First-principles data

Calculations on KNa2B3O6 (C2/c) with r²SCAN yield an electronic contribution to the dielectric constant of 2.36, a min. optical phonon freq. of 71 1/cm, a wavenumber of the highest vibrational mode at the Brillouin zone center with TO–LO splitting of 1565 1/cm and a 1/ε∞ − 1/ε_0 of 0.296.
Calculations on CaMg2GaN3 (R3m, No. 160) with r²SCAN yield an electronic contribution to the dielectric constant of 5.71, a min ω_opt(Γ) of 139 1/cm, a wavenumber of the highest vibrational mode at the Brillouin zone center with TO–LO splitting of 746 1/cm and an average polar-mode frequency ⟨ω⟩ of 294 1/cm.
With r²SCAN, we obtain for TlCuS (P4/nmm) an electronic contribution to the dielectric constant of 12.69, a min. optical phonon freq. of 28 1/cm, a wavenumber of the highest vibrational mode at the Brillouin zone center with TO–LO splitting of 268 1/cm and a frequency of Cu vibrating in phase with its periodic images of 92 1/cm.
With r²SCAN, we obtain for KSr2IO6 (R-3, No. 148) an electronic contribution to the dielectric constant of 3.10.
Measurements on PbTe (Fm-3m) find an electronic permittivity of 32.6 (rock-salt). With PBEsol, we obtain for rock-salt PbTe an electronic contribution to the dielectric constant of 30.36, a min ω_opt(Γ) of 45 1/cm, a wavenumber of the highest vibrational mode at the Brillouin zone center with TO–LO splitting of 112 1/cm, a mean Born effective charge Z* of lead of 5.89 e and a greatest of the three principal refractive indices of 5.51.
With r²SCAN, we obtain for MgAl2S4 (Fd-3m, No. 227) an electronic contribution to the dielectric constant of 5.09, a min ω_opt(Γ) of 141 1/cm, a wavenumber of the highest vibrational mode at the Brillouin zone center with TO–LO splitting of 480 1/cm and an average polar-mode frequency ⟨ω⟩ of 325 1/cm.
Experimentally, KAlSi2O6 (leucite, I41/a) has an electronic permittivity of 2.27 (above 10^12 Hz). With PBEsol, we obtain for KAlSi2O6 (P21, No. 4) an electronic contribution to the dielectric constant of 2.37, a min ω_opt(Γ) of 65 1/cm, a wavenumber of the highest vibrational mode at the Brillouin zone center with TO–LO splitting of 1160 1/cm and a 1/ε∞ − 1/ε_0 of 0.250.
When GaSe (phase not stated) is measured, the electronic permittivity is 7.443 (high frequency). With r²SCAN, we obtain for GaSe (C2/m, No. 12) an electronic contribution to the dielectric constant of 6.61.
Calculations on KZn4Sb3O12 (R3, No. 146) with r²SCAN yield an electronic contribution to the dielectric constant of 3.74, a min ω_opt(Γ) of 76 1/cm, a wavenumber of the highest vibrational mode at the Brillouin zone center with TO–LO splitting of 722 1/cm and an average polar-mode frequency ⟨ω⟩ of 191 1/cm.
With r²SCAN, we obtain for K2NaZn3P3 (P-62m) an electronic contribution to the dielectric constant of 7.10, a min. optical phonon freq. of 81 1/cm, a wavenumber of the highest vibrational mode at the Brillouin zone center with TO–LO splitting of 382 1/cm and a frequency of Na vibrating in phase with its periodic images of 104 1/cm.
Calculations on LiZrPtTl (F-43m, No. 216) with r²SCAN yield an electronic contribution to the dielectric constant of 18.05.
With r²SCAN, we obtain for PbAl2I2Br6 (C2/m, No. 12) an electronic contribution to the dielectric constant of 3.49.
With r²SCAN, we obtain for beta-K2SO4-type Ba2SiO4 an electronic contribution to the dielectric constant of 3.35, a min ω_opt(Γ) of 48 1/cm and a wavenumber of the highest vibrational mode at the Brillouin zone center with TO–LO splitting of 979 1/cm.
With r²SCAN, we obtain for Tl2I3Br (P21/m, No. 11) an electronic contribution to the dielectric constant of 6.52.
With r²SCAN, we obtain for CsAuS2 (P4/mbm, No. 127) an electronic contribution to the dielectric constant of 5.75.
With r²SCAN, we obtain for RbCl3 (Pnma, No. 62) an electronic contribution to the dielectric constant of 3.08.
Calculations on NaAuS2 (P4/mbm, No. 127) with r²SCAN yield an electronic contribution to the dielectric constant of 7.02, a min. optical phonon freq. of -32 1/cm and a wavenumber of the highest vibrational mode at the Brillouin zone center with TO–LO splitting of 352 1/cm.
With r²SCAN, we obtain for LaScO3 (R3c) an electronic contribution to the dielectric constant of 4.65, a min ω_opt(Γ) of 51 1/cm, a wavenumber of the highest vibrational mode at the Brillouin zone center with TO–LO splitting of 693 1/cm and an average polar-mode frequency ⟨ω⟩ of 83 1/cm.
With r²SCAN, we obtain for NaLaO2 (R-3m, No. 166) an electronic contribution to the dielectric constant of 3.58, a min. optical phonon freq. of 103 1/cm, a wavenumber of the highest vibrational mode at the Brillouin zone center with TO–LO splitting of 515 1/cm and a frequency of Na vibrating in phase with its periodic images of 156 1/cm.
With r²SCAN, we obtain for TlPt2Se3 (P-3m1, No. 164) an electronic contribution to the dielectric constant of 19.96.
Calculations on Li2BaSnS4 (I-42m, No. 121) with r²SCAN yield an electronic contribution to the dielectric constant of 4.57, a min ω_opt(Γ) of 87 1/cm and a wavenumber of the highest vibrational mode at the Brillouin zone center with TO–LO splitting of 402 1/cm.
Calculations on Tl2ThSnTe4 (Imma) with r²SCAN yield an electronic contribution to the dielectric constant of 12.58.
Calculations on NbO2Cl (Pnma, No. 62) with r²SCAN yield an electronic contribution to the dielectric constant of 4.96.
Calculations on Ca5Si2N6 (C2/m, No. 12) with r²SCAN yield an electronic contribution to the dielectric constant of 4.78, a min ω_opt(Γ) of -82 1/cm and a wavenumber of the highest vibrational mode at the Brillouin zone center with TO–LO splitting of 873 1/cm.